Computed values

amorphous SiO2 with 4.1 OH per nm², carrying the product of O-H* + MoCl5 → O-MoCl4* + HCl, reaction MoCl4* + H2 → MoHCl3* + HCl, 1.45 nm² cell, gas at 10 Pa by transition-state theory on r2SCAN+rVV10 (remark: not checked against measurements; from a constrained structure, not a true saddle; one patch of a glass that a learned potential made; the precursor's own reaction is doubtful; the slab has a lower form; with estimated vibrations) -> log10 of the reaction probability per collision (250 °C) -10.0
amorphous Al₂O₃ film surface with an areal OH density of 7.2/nm², reaction [C2H5O]* + MoCl5 → Cl* + [C2H5O]MoCl4 at a full inhibitor layer of ethanol (bound by EtOH + OH* → C2H5O* + H2O; 5.4 per nm²), less one molecule per cell,, supercell area 1.11 nm², p_gas = 10 Pa by transition-state theory on r2SCAN+rVV10 (remark: not checked against measurements; no saddle was found; one patch of a glass that a learned potential made; the products lie above the transition state; the slab has a lower form; with estimated vibrations) -> log10 of the reaction probability per collision (400 °C) -0.7